compound, symmetry, theory, high-frequency dielectric constant ε∞, ionic contribution to the dielectric constant, RI, birefringence, normal-incidence reflectivity from ε∞, electronic polarizability αe [Å³ per formula unit]
O6 Sr1 V2, C2/c, r2SCAN, 3.12, 4.00, 1.77, 0.200, 0.077, 15.7